DFT-PBEsol run on TiN (Fm-3m), atomic H adsorbate on the (100)-oriented surface, stepped (501) surface without reconstruction, 10.5 Å terraces, step edges parallel to [010], one H for every 8.4 Å of step, at the terrace center and 1-fold coordinated by terrace N (remark: not checked against measurements; on a coarse k-mesh; may be a saddle) finished: site energy referenced to the most favourable position at the centre of the terrace = 0.19 eV